compound; space group; case; method; remark; result; lab value
Ge2SiC3; Cm; (010) surface, 6.4 Å film; DFT (PBE); -; ionisation energy 4.69 eV; -
Ga3AlN3As; P3m1, #156; O at the N position (site 3 of 3), 1 out of 12; DFT (PBE); -; substitution energy E_sub -1.24 eV; -
Hg3In (100); Pmmn, #59; 11.4 Å thin film; DFT (PBEsol); -; work function φ 4.25 eV; -
ZnCdAl4O8; F-43m; -; DFT (PBE); -; "isotropic aggregate VP 7.761 km s⁻¹; vt (polycrystal) 4.081 km s⁻¹; ΘD (elastic) 623.5 K"; -
B2CSe; R3m, #160; -; DFT (PBE); doubtful; electron band mass 0.50 mₑ; -
Mg2ZnPd (110); Fm-3m, #225; 4.6 Å thin film; r2SCAN meta-GGA; doubtful: it includes the strain energy of another functional's geometry; surface energy γ 0.97 J m-2; -
Al3PAs2; P3m1; (11-20) surface, 7.9 Å film; vdW-DF-cx; -; electron affinity 4.21 eV; -
InSb-I (110); -; 11.5 Å thin film; r2SCAN meta-GGA; -; electron affinity 3.90 eV; electron affinity = 4.59 eV (single crystal, (110) face, photoelectric threshold minus gap)